Simulation summary

| compound | space group | theory | remark | bulk modulus K [GPa] | lab value |
|---|---|---|---|---|---|
| Co4InAlB4 | Cmmm | PET-OMat-S (machine-learned potential) | - | 190 | - |
| SnWO5 | Pmc21 | PET-OMAD-S (machine-learned potential) | - | 31 | - |
| CoCdZn2O4 | Pm | MACE-MPA-0 (machine-learned potential) | - | 115 | - |
| Pt2PdSi | P21/m | PET-OMat-S (machine-learned potential) | - | 149 | - |
| SnGe2N4 | R3m | PET-MAD-S 1.6 (machine-learned potential) | - | 212 | - |
| wurtzite CdTe | P63mc | PBEsol+D3(BJ) | - | 48 | CdTe (zincblende, F-43m): bulk modulus 42.4 GPa |
| Sr2SnRuO6 | C2/m | MACE-MPA-0 (machine-learned potential) | - | 141 | - |
| BaSrNb2O6 | P4/mmm | SevenNet-0 (machine-learned potential) | - | 170 | - |
| HfZr3S8 | P-42m | SevenNet-0 (machine-learned potential) | doubtful: the cell is unstable against strain in DFT | 121 | - |
| Au2PdIn | P3m1 | SevenNet-l3i5 (machine-learned potential) | - | 95 | - |
| TiMo3 | Pm-3n | EAM (force field) | - | 227 | - |
| ScGaO3 | C2/c | MACE-MPA-0 (machine-learned potential) | - | 111 | - |
| 2H-WS2 | - | GFN1-xTB (tight binding) | doubtful: it relaxed to a cell whose proportions differ from the given one's by over 8% | 63 | bulk modulus 61 GPa |
| Cd2BeSeTe2 | P3m1 | PET-OMat-S+D3(BJ) (machine-learned potential) | - | 48 | - |
| ScZr2V | Pmm2 | PET-OMat-S (machine-learned potential) | - | 68 | - |
| CoNi3Ge2Si2 | Pm | PET-OMat-S (machine-learned potential) | - | 157 | - |